First-principles data

r²SCAN+rVV10 run on Al(111) with 1/4 ML of substitutional Pt in the topmost layer (remark: the added element's arrangement is assumed) finished: d-band centre of top-layer Pt with respect to E_F = -3.41 eV